Computed values

cubic InP (indium monophosphide) [No. 216], germanium on the phosphorus sublattice at the In-core 30° Shockley partial dislocation, Burgers vector 1/6⟨112⟩, line along ⟨110⟩, glide plane (111), core structure: glide set, with its core atoms paired along the line, one defect per 16.7 Å of line by r2SCAN meta-GGA (remark: this method missed its lab check in Si; includes the potential of a charged line, which depends on the cell) -> Eb to the dislocation (Eb > 0 attractive), EF − E_VBM = 0.56 eV 0.69 eV, Eb to the dislocation (Eb > 0 attractive), EF − E_VBM = 1.01 eV 0.19 eV
cubic SiC (carborundum) [No. 216], lithium interstitial at the C-core 30-degree Shockley partial, Burgers vector 1/6⟨112⟩, line along ⟨110⟩, glide plane (111), core structure: glide set, with its core atoms paired along the line, one defect per 12.3 Å of line by r2SCAN meta-GGA (remark: this method missed its lab check in Si) -> segregation energy to the dislocation for charge state +1, sign chosen so that positive means attraction 0.51 eV
cubic Si (elemental silicon) [No. 227], As on an interstitial site at the Shockley partial with a 90° angle between Burgers vector and dislocation line, Burgers vector 1/6⟨112⟩, line along ⟨110⟩, glide plane (111), core structure: glide set, with the double-period reconstruction, one defect per 15.4 Å of line by HSE06 on r2SCAN geometries (remark: the same calculation in r2SCAN missed its lab check; the core shifts or is rebuilt, so it depends on the defects' spacing) -> segregation energy to the dislocation for charge state 0, sign chosen so that positive means attraction 2.91 eV